Calculated properties

Within PBE0-D3(BJ)//ωB97X-D3(BJ), the gas-phase dissociative ionization e⁻ + CBrI3 → CI3⁺ + Br + 2 e⁻ is found to have a 0 K thermochemical threshold energy of 9.57 eV.
Within rev-vdW-DF2//PBE0-D3(BJ), the gas-phase reaction MoF4 → MoF3 + F is found to have a molar enthalpy of reaction at 298 K of 479.6 kJ/mol.
the W-doped (10-12)[1-210] symmetric tilt grain boundary in hcp Ru (on Ru sites, solute coverage 2.92 atoms/nm²) was studied in LAK + Landauer transport (remark: the same calculation in r2SCAN missed its lab check on pure metals' clean boundaries; may not be converged), where its solute contribution to the specific grain boundary resistance equals 0 fΩ m², its RA product equals 0.550 fΩ m², its mean electron reflectivity equals 49.0 % and its area-normalised Landauer conductance, G/A equals 0.8909 ×10¹⁵ S/m².
Within B3LYP-D4/C-PCM, the intermediate in the aqueous cleavage of the Si-Si bond of SiHF2-SiH3 (a cluster model of silicon) by water (3 further explicit waters, in pure water, associative path; at this point: adduct) is found to have a Si-Si bond distance (bond to the leaving group) of 2.356 Å, a silicon–oxygen distance in the new bond of 1.714 Å and a new bond–leaving group bond angle of 117 °.
The complex formed by an interstitial H atom and a substitutional Si impurity at the Ga site in monoclinic Ga2O3 (charge 0, at a 4-fold site of Ga, C1 symmetry, local vibrational mode: the 3rd highest of 5, a bend or wag of H across its bonds to Si and Ga) was studied in r²SCAN, where its proportion of the vibrational mode's kinetic energy localised on the hydrogen of the defect equals 0.93, its fraction of the mode's kinetic energy on one O atom 1.70 Å from the defect Si atom equals 0.03 and its fraction of the mode's kinetic energy on one O atom 1.73 Å from the defect Si atom equals 0.02.
Within B2GP-PLYP-D3(BJ)//ωB97X-D3(BJ), the gas-phase DEA reaction SFCl + e⁻ → SF⁻ + Cl (remark: not checked against measurements) is found to have a 0 K thermochemical threshold energy of 0.51 eV.
Within r2SCAN-D4//ωB97X-D3(BJ), the gas-phase ion-pair formation e⁻ + n-C3F7 → C2F5⁺ + CF2⁻ + e⁻ (parent molecule: heptafluoropropyl radical) (remark: not checked against measurements) is found to have a 0 K thermochemical threshold energy of 11.30 eV.
Within B2GP-PLYP-D3(BJ)//ωB97X-D3(BJ), gaseous VBr⁻ (quartet, anion of: vanadium monobromide) (remark: a ground state's spin is unsure) is found to have a spin-state splitting E_sextet − E_quartet (no ZPE) of 0.26 eV.
Within PBE0-D3(BJ)//ωB97X-D3(BJ), cleavage of the CH–N bond in gas-phase HCN (parent molecule: hydrogen cyanide) (remark: not checked against measurements) is found to have a 0 K bond dissociation energy of 9.62 eV.
An ordered monolayer of the phosphonic acid C12H27O3P (R-PO(OH)2 → RPO3H* + ½ H2, R = dodecyl) on bare Ir(111) (4.49 molecules per nm², 2 per cell) was studied in BEEF-vdW on rev-vdW-DF2 geometries (remark: not checked against measurements), where its φ (uncoated substrate) equals 5.72 eV.
solid W(C6H6)(CO)3 (molecular crystal, space group P21/m, 2 formula units per primitive cell) was studied in r2SCAN-D4//rev-vdW-DF2 (remark: the same calculation in rev-vdW-DF2 missed its lab check on differences between like compounds), where its static energy of sublimation ΔE_sub, phonons and molecular vibrations excluded equals 111.0 kJ/mol, its solid-to-gas enthalpy change at 298 K equals 103.9 kJ/mol and its D4 contribution to ΔE_sub (static) equals 49.0 kJ/mol.
the reaction Si2H6* → SiH3SiH2* + H* on Si-terminated Mo3Si(110) was studied in harmonic transition-state theory on RPBE//rev-vdW-DF2 (remark: an adsorbate has partly split; the barrier may be too low, as DFT didn't follow the whole path), where its log10 of the forward rate constant in s⁻¹ at 200 °C equals 12.4, its log10 of the forward rate constant in s⁻¹ at 300 °C equals 12.7, its log10 of the forward rate constant in s⁻¹ at 400 °C equals 13.0 and its log10 of the reverse rate coefficient in s⁻¹ per surface site at 300 °C, for unit coverages of the reacting species equals 10.3.
gaseous CoOBr2⁻ (anion of: dibromooxocobalt) was studied in ωB97M-V//ωB97X-D3(BJ), where its multiplicity of the electronic ground state equals 5.
Within transition-state theory on ωB97M-V//r2SCAN+rVV10, SiH3Cl adsorbed on Si(100)-(2×1):H with one H per dimer atom (1.18 nm² surface unit cell) (remark: not checked against measurements) is found to have a common logarithm of k_des in s⁻¹ for the molecularly adsorbed species leaving intact at 150 °C of 12.6.
Within PBE0-D3(BJ)//ωB97X-D3(BJ), the gas-phase ion-pair formation e⁻ + W(iPr)F5 → WF5⁻ + iPr⁺ + e⁻ (remark: not checked against measurements) is found to have a 0 K thermochemical threshold energy of 6.94 eV.
A C atom (bonded to 3 H and C; one of 2 alike) of intact adsorbed acetylacetone (enol) on p(2×2) asymmetric-dimer reconstruction of clean Ge(100) (θ = 0.78 nm⁻²) was studied in r2SCAN on r2SCAN+rVV10 geometries, where its ground-state Bader charge of C equals 0.03 e, its net Bader charge of the core-ionized carbon atom, core-hole charge included equals -1.12 e, its gain in QTAIM electron population of the adsorbate due to the core hole (exaggerates the charge transfer) equals 0.24 and its initial-state C 1s CLS range over like atoms (max − min) equals 0.07 eV.
wurtzite-structure AlN containing 16.7 at.% zinc and 16.7 at.% silicon relative to total cations ((0001) thin film under +2% biaxial strain, one quasirandom Al32Zn8Si8N48 supercell) was studied in r2SCAN+rVV10, where its Bader charge of Al (average) equals 2.50 e, its Bader charge of Zn (average) equals 1.11 e, its Bader charge of Si (average) equals 3.13 e and its Bader charge of N (average) equals -2.37 e.
a single Mo-for-Rh substitution 3.3 Å deep in Si-terminated RhSi(011) (MnP prototype) (shortest axis b, longest axis c) was studied in rev-vdW-DF2 (remark: this method missed its lab check on pure metals), where its E_f(Mo_Rh) with respect to solid Mo and Rh equals 1.92 eV.
nitrogen incorporated in place of oxygen in an amorphous In-Ga-O network (In-to-Ga ratio of 1 to 2) (parent site O, CN = 3: Ga (1.78 Å), In (2.05 Å), In (2.12 Å)) was studied in DD-PBE0 (remark: a learned potential made the glass; not checked against measurements, and a related check on crystals missed; a single hole may be bound too weakly; one site in one model; includes a lasting rearrangement of the glass), where its effective electron correlation energy (U) equals 1.82 eV.
A substitutional Ga impurity at the Al site in AlN (neutral, defect concentration 1 × 10²⁰ cm⁻³) was studied in r2SCAN + T-matrix and Boltzmann transport (remark: this method missed its lab check), where its average phonon-defect scattering rate at 2 THz due to force-constant changes only equals 0.0065 ns⁻¹, its average phonon-defect scattering rate at 3 THz due to force-constant changes only equals 0.033 ns⁻¹, its average phonon-defect scattering rate at 4 THz due to force-constant changes only equals 0.11 ns⁻¹, its average phonon-defect scattering rate at 6 THz due to force-constant changes only equals 1.0 ns⁻¹, its average phonon-defect scattering rate at 8 THz due to force-constant changes only equals 8.8 ns⁻¹ and its average phonon-defect scattering rate at 12 THz due to force-constant changes only equals 6.3 ns⁻¹.
AlMe2Cl adsorbed on hydroxylated monoclinic ZrO2(-111), with 4.5 bridging OH per nm² (coverage 0.75 × 10¹⁴ cm⁻², molecular state) was studied in RPA@PBEsol//r2SCAN+rVV10 (remark: not checked against measurements; partly dissociated, with a bond stretched by over 18%; counts from the monomer, though the vapour can be largely dimers; a bond of the surface opens), where its electronic adsorption energy ΔE_ads, exothermic negative equals -2.50 eV.
Within HSE06, a substitutional P impurity at the In site in InN (q = +2) is found to have a shortest P–N interatomic distance of 1.71 Å, a bond-stretching force constant k between P and its nearest N neighbor of 10.6 eV/Å², a distance from P to each of its 2nd to 4th closest N neighbours of 1.71 Å and a bond-stretching force constant between phosphorus and each of its 2nd to 4th closest nitrogen atoms of 9.8 eV/Å².
Within binary-encounter-Bethe (BEB) theory on Hartree-Fock orbitals with an ωB97M-V threshold, gaseous Si2Cl6 (name: hexachlorodisilane (HCDS)) (remark: not checked against measurements) is found to have a total EI cross section (100 eV) of 21.4 Å², a total EI cross section (200 eV) of 16.6 Å², a total EI cross section (500 eV) of 9.49 Å² and a total EI cross section (1000 eV) of 5.69 Å².
Within scalar-relativistic Hartree-Fock, an isolated neutral Cl–Ru atom pair (pair energy minus the sum of the isolated-atom energies, lowest state found) (remark: not checked against measurements) is found to have a pair potential V(r) at r = 0.25 Å of 8055.5 eV, a pair potential V(r) at r = 0.3 Å of 5332.9 eV, a pair potential V(r) at r = 0.35 Å of 3715.3 eV, a pair potential V(r) at r = 0.4 Å of 2591.1 eV, a pair potential V(r) at r = 0.45 Å of 1851.1 eV and a pair potential V(r) at r = 0.5 Å of 1361.4 eV.
Within TASK, a-HfO2/a-Al2O3 interface with a nearby oxygen vacancy (at a depth of 5.2 Å in amorphous HfO2 from interface 2, 4-fold coordinated by Hf) (remark: one site in one model; the glass itself may hold the carrier; the same calculation in HSE06 missed its lab check) is found to have an E(0/-1) − EV, with EV of amorphous HfO2 of 4.43 eV and an E(-1/-2) − EV, with EV of amorphous HfO2 of 4.91 eV.
Within PBEsol ΔSCF on r2SCAN geometries, an interstitial Au atom in β-Si3N4 [P63/m, no. 176] (charge +1, atom: N with 3 Si at 1.77 to 1.78 Å and 1 Au at 2.37 Å, 2.4 Å from the defect) (remark: such values missed their lab check) is found to have a N 1s binding energy shift with respect to the corresponding site in the pristine bulk of 0.90 eV and a N 1s core-level binding energy shift relative to the average over N sites in the perfect crystal of 1.00 eV.
heavily doped SiGe (F-43m) with 3.7% substitution of Si by Bi ([Bi] = 8.7×10²⁰ cm⁻³) (ordered-alloy model without spin-orbit coupling, periodic arrangement of neutral dopant atoms, undoped bulk r2SCAN cell dimensions) was studied in LAK on r2SCAN geometries (remark: not checked against measurements), where its shift with doping of the lowest-lying state of the split conduction band minimum (CBM) equals -0.082 eV, its spectral weight carried by the lowest level arising from the conduction-band-edge splitting equals 89 %, its dopant-induced shift of the second-lowest CBM sublevel equals 0.310 eV and its spectral weight of the second-lowest level of the split conduction band edge equals 9 %.
A Si atom (bonded to 1 O at 1.68 Å and 3 Si at 2.38 to 2.59 Å; 1.4 Å from the defect's centre; 0.4 Å into the Si0.75Ge0.25 from the interface) at an O vacancy (charge 0; 0.7 Å into the amorphous SiO2 from the interface) in a stack of SiO2/Si0.75Ge0.25(001) system with the in-plane lattice parameter fixed to that of Si was studied in r2SCAN ΔSCF on HSE06 geometries (remark: atoms' shifts narrowly missed their lab check; one small model of the interface; the alloy is an ordered stand-in; the frozen core made Si's shifts 12% too large in test molecules), where its Si 2p XPS peak shift towards higher binding energy from the mean peak position inside defect-free Si0.75Ge0.25 equals 1.59 eV.
The complex formed by an In-site vacancy and a substitutional Zn impurity at the In site in bixbyite In2O3 (charge -1, spin 1/2, on the In site with 6 O at a mean 2.18 Å and the In site with 6 O at a mean 2.19 Å, about C1 symmetry, nucleus: O with 1 Zn at 2.13 Å and 3 In at 2.17 to 2.20 Å, 2.88 Å from the atom with the most spin) was studied in PBEsol on HSE06 geometries (remark: the sign means little, as η is near 1), where its ¹⁷O CQ equals 0.80 MHz.
Within rev-vdW-DF2 on r2SCAN+rVV10 geometries, a single Al adatom on suspended graphene with a Stone–Wales (55-77) defect (remark: the same calculation in r2SCAN+rVV10 missed its lab check) is found to have an Eb at the lowest-energy site, relative to the free atom (positive = bound) of 1.72 eV, an energy at the top of the pass-through barrier, relative to the atom far from the sheet of 2.62 eV, an energy relative to an adatom on the pristine sheet at its deepest site of -0.58 eV and an energy relative to an adatom on the pristine sheet at the transition state for passing through of 3.76 eV.
Within HSE06 on r2SCAN+rVV10 geometries, a periodic (001) heterostructure of rutile-structured TiO2 and SnO2 (alternating layers 3 and 1 cation planes thick, mechanically free) (remark: not checked against measurements) is found to have an energy with respect to 0.75 rutile TiO2 + 0.25 rutile SnO2 of 68.9 meV per formula unit.
Within rev-vdW-DF2//r2SCAN+rVV10, the reaction triazole → C2H2N3* + H* (by N-H scission; triazole = 1,2,4-triazole) on a-Al2O3 with a surface OH coverage of 7.2 per nm² (1.11 nm² surface unit cell) (remark: r2SCAN+rVV10 missed its lab check on barriers; includes a surface proton's move; one patch of a glass that a learned potential made; other bonds change too; the slab has a lower form) is found to have an activation energy from the adsorbed state of 0.83 eV.